DFT results

Compound & Symmetry & System & Functional & Remark & Average electron effective mass [mₑ] \\
\hline
SrHOCl & P63mc, #186 & biaxially strained by +2.25% in the (11-20) plane, cell otherwise fixed & MS-PBEl & - & 0.45 \\
monoclinic Ag2CO3 & - & - & BEEF-vdW & - & 0.70 \\
C14H12N2O4 & P-1, #2 & pressure: 6 GPa & GLLB-SC & doubtful & 3.72 \\
Pb2HgS2Te & I-4m2 & - & r2SCAN meta-GGA & - & 0.82 \\
Cs3AuGe4 & Pmmn, #59 & (001) biaxial strain, ε = +1.2% & r2SCAN meta-GGA & - & 0.70 \\
beta-CuCNS & R3m, #160 & uniaxial strain ∥ [11-20]: +1.6% & WC & - & 0.51 \\
HfS2 & Pca21, #29 & - & DFT (PBEsol) & - & 0.83 \\
NaCaScF6 & P3, #143 & - & DFT (PBEsol) & doubtful & 5.25 \\
HP1-SiS2 & - & [010]–[100] shear strain: +2.4% & r2SCAN+D3(BJ) & - & 0.56 \\
BaAg2GeS3Se & P21, #4 & - & r2SCAN meta-GGA & - & 0.27 \\
MgC2 & P42/mnm, #136 & (110) biaxial strain, ε = +0.75% & rSCAN & - & 0.43 \\
Li2Ba2SbBi & P-6m2 & - & DFT-LDA & - & 0.31 \\
Rb2PbCl4 & C2/m, #12 & - & DFT (PBEsol) & - & 0.76 \\
C18H12 & C2/c, #15 & pressure: 1.5 GPa & SCC-DFTB+LJ (tight binding) & doubtful & 5.32 \\
CGa4Cl6O & R3m & at 1 GPa & rVV10 & doubtful & 1.40 \\
K2AgAuTe2 & C2/m, #12 & - & DFT (PBEsol) & - & 0.34 \\